With revTPSS, we obtain for YMnSi (P4/nmm, #129) (remark: doubtful: it includes the strain energy of another functional's geometry) a formation energy of -0.7 eV per atom.
Calculations on Zr2Si2TeSe (P4mm, #99) with GGA-PBEsol yield a volume of 20 Å³ per atom.